DFT results

At the PBEsol level, a (100) slab of Ni7Ge2Si [No. 139] (7.2 Å film) shows a DOS near E_F (about ±0.2 eV) of 0.757 states/eV per atom.

At the r2SCAN level, the (100) surface of SrScSb [P4/nmm] (9.0 Å film) shows a DOS near E_F (about ±0.2 eV) of 0.918 states/eV per atom.

At the SCAN+rVV10 level, a (110) slab of TaPt [No. 129] (11.8 Å film) shows a DOS near E_F (about ±0.2 eV) of 0.605 states/eV per atom.

According to PBEsol+SOC, a (110) slab of Zr5RuCo4 [No. 123] (4.5 Å film) has a DOS near E_F (about ±0.2 eV) of 0.951 states/eV per atom and a highest spin moment of any atom of 0.009 μB.

According to PBEsol, ScTi2Ga4 [I4/mmm] has a DOS near E_F (about ±0.2 eV) of 0.774 states/eV per atom.

At the PBEsol level, a (100) slab of YFe2BSi [No. 107] (7.4 Å film) shows a DOS near E_F (about ±0.2 eV) of 0.661 states/eV per atom, an electron spin polarization in an energy window around E_F of -34.53 % and a highest spin moment of any atom of 1.865 μB.

According to GAM, the (110) surface of Fe3Co2Ni3 [P4mm] (6.9 Å film) has a DOS near E_F (about ±0.2 eV) of 1.131 states/eV per atom, an electron spin polarization in an energy window around E_F of -69.76 % and a highest spin moment of any atom of 3.105 μB.

According to v2-sregTM, a (101) slab of Sr2Ag [No. 140] (13.2 Å film) has a DOS near E_F (about ±0.2 eV) of 0.857 states/eV per atom.